Compound & Space group & Case & Theory & Remark & Planar fault energy [mJ/m²] \\
\hline
NiAl & #221 & antiphase domain boundary on (110), R = 1/2[1-11], after lateral translation from the ideal configuration, normal strain ε = +3%, incl. work against the constant normal stress & PBEsol on r2SCAN geometries & the same calculation in r2SCAN missed its lab check & 436 \\